{"formula": "AlSiSr", "sg": "P-6m2", "xc": "r2SCAN", "volumetric mass density [g/cc]": 3.17, "energy above the lowest-energy combination of other phases [meV atom⁻¹]": -36, "cohesive energy [eV/atom]": 3.82, "electronic density of states at the Fermi level N(EF) [per eV per atom]": 0.39}
{"formula": "PbFe2O4", "sg": "Ama2", "xc": "r2SCAN+U", "max. atomic moment [Bohr magnetons]": 3.68, "volume magnetization μ0M [T]": 0.00, "energy gain of the FM state over the most stable alternative spin configuration [meV per magnetic atom]": -297}